Calculated properties

[r²SCAN+rVV10] indium-doped wurtzite AlN (33.3% of cation sites), no applied stress, one SQS realization with cell contents Al32In16N48 (remark: not checked against measurements): cell parameter a = 3.242 Å, c = 5.225 Å
[LDA] P6_3mc ZnS, unstrained: cell parameter a = 3.738 Å, c = 6.144 Å
[r2SCAN] orthorhombic TaRhGe (Pnma, orthorhombic), short axis b, intermediate axis a, long axis c: unit-cell edge length a = 6.431 Å, cell length b = 3.830 Å, lattice constant c = 7.425 Å
[r2SCAN] 211 MAX phase Nb2AlC: unit-cell edge length a = 3.105 Å, lattice constant c = 13.949 Å [measured: a = 3.1, c = 13.8 Å (MAX phase)]